Computed values

| Crystal | System | Method | Remark | Isotropic ²⁹Si hyperfine coupling a [MHz] | Axial ²⁹Si hyperfine coupling b (A∥ = a + 2b) [MHz] |
|---|---|---|---|---|---|
| Si | Cu_Si, charge -2, spin 1/2, about Cs symmetry, nucleus: Si with 1 Cu at 2.27 Å and 3 Si at 2.33 to 2.37 Å, 3.61 Å from the atom with the most spin, mean of 2 alike | PBEsol on HSE06 geometries | the isotropic part lacks core polarization | -39.5 | -6.86 |